First-principles data

DFT (PBEsol) gives NiAg2Cu5 [Pmmm] a ΔH_f of 0.1 eV per atom. DFT (PBEsol) gives AlPd3 [Pm-3m] a ΔH_f of -0.6 eV per atom. DFT-LDA gives orthorhombic Co₂PtMn [Pmmm, #47] (remark: not the ground state; doubtful) a polycrystalline longitudinal sound velocity of 5.909 km s⁻¹, a transverse elastic wave velocity in the polycrystal of 3.414 km s⁻¹ and a Debye temperature from elastic constants of 505.4 K. rev-vdW-DF2 gives Sn4SiC3 [P-6m2] an average volume per atom of 20 A^3/atom. DFT (PBEsol) gives Ta2CN [I41/amd] a D(E) averaged from about 0.2 eV below to about 0.2 eV above E_F of 0.411 states/eV per atom and an E − E(P3m1) of -507.0 meV per atom. hybrid DFT (HSE06) predicts that monoclinic Cs₃RhF₆ [C2/m, #12] (under uniaxial strain of -1% in the [010] direction) has a calculated E_g (direct) of 4.695 eV. DFT (r2SCAN) gives trigonal Hg₆STe₅ [P3m1, #156] a density ρ of 7.622 g/cm^3, an average nearest-neighbour interatomic distance of 2.779 angstrom, an a of 4.576 angstrom, a lattice parameter c of 22.51 angstrom and a mean Hg-site bond distance (CN = 4) of 2.809 angstrom. hybrid DFT (HSE06) gives Hf3Zr3FeSb2 [P-62m] a D(E) averaged from about 0.2 eV below to about 0.2 eV above E_F of 0.555 states/eV per atom.